When CuAl3 in I4/mmm, no. 139 is calculated with LDA, the density of states within about 0.2 eV of the Fermi level is 0.338 states/eV per atom and the mean Fermi velocity is 12.42 10⁵ m/s.